DFT results

PBEsol + harmonic transition-state theory on rescaled r2SCAN geometries and vibrations run on AlSc (space group Pm3̄m, No. 221), interstitial Ar (Arᵢ) diffusion (remark: not checked against measurements; the whole cell distorts at a saddle, so it may depend much on the cell's size; most of the impurity would be trapped at vacancies, so a measured diffusivity would be lower) finished: log10 of the diffusion coefficient in m²/s at 100 °C = -16.2, log10 of the diffusion coefficient in m²/s at 400 °C = -11.6, log10 of the diffusion coefficient in m²/s at 800 °C = -9.5, diffusion activation energy Q (from the slope of the Arrhenius plot at 400 °C) = 0.75 eV, common logarithm of the diffusion frequency factor D₀ in m²/s at 400 °C = -6.0
r²SCAN run on amorphous multicomponent oxide with In, Ga and Zn cations in a mole ratio of 1:4:1, In atom (bonded to 5 O and 1 H; to 6 O without the defect; 2.00 Å from the defect) at an O vacancy holding one H (charge -1; as H on metal; the missing O was bonded to 1 In, 1 Ga and 2 Zn; nearest metals Zn at 1.9 Å, Zn at 2.0 Å, Ga at 2.2 Å, In at 2.2 Å and Ga at 3.4 Å) (remark: not checked against measurements; a learned potential made the glass; metals trap two of the electrons, and in HSE06 such forms are almost never as stable as charge +1; includes a lasting rearrangement of the glass; without the cell's charged background, about 0.2 eV higher per unit of positive charge; with the core hole its sign may differ) finished: initial-state contribution to the In 1s binding energy shift from the average over In atoms in the defect-free film = 0.25 eV, initial-state In 1s core-level binding energy shift relative to the same atom in the defect-free structure = 0.11 eV
RPBE run on diffusion of the interstitial H along the Σ5 (210)[001] symmetric tilt grain boundary in rock-salt TiN (remark: not checked against measurements) finished: migration barrier Em, [001] direction = 0.69 eV, migration barrier Em, [12̄0] direction = 2.50 eV, migration barrier along the easiest direction, referenced to bulk = 0.32 eV, migration barrier in the easiest direction minus the bulk's, plus the segregation energy = -2.18 eV
transition-state theory on RPBE//r2SCAN+rVV10 run on (0001) surface of β-Si₃N₄ covered by 6.0 NH₂ and 6.0 NH per nm², reaction N-Si(SiCl3)Cl2* + N2H4 → N-Si(SiCl3)Cl(NHNH2)* + HCl (co-reactant's ligand exchange; following N-H* + Si2Cl6 → N-Si(SiCl3)Cl2* + HCl; the grafted Si is bonded to one NH of the surface; SiCl3 = trichlorosilyl), cell cross-section 1.50 nm² parallel to the surface (remark: r2SCAN+rVV10 missed its lab check on barriers; a higher saddle may lie on the way) finished: base-10 logarithm of the per-site rate (s⁻¹, per free site) of barrier crossing from the gas at 1 Torr and 100 °C = -8.7, base-10 logarithm of the per-site rate (s⁻¹, per free site) of barrier crossing from the gas at 1 Torr and 200 °C = -6.5, base-10 logarithm of the per-site rate (s⁻¹, per free site) of barrier crossing from the gas at 1 Torr and 300 °C = -5.0, base-10 logarithm of the per-site rate (s⁻¹, per free site) of barrier crossing from the gas at 1 Torr and 400 °C = -3.9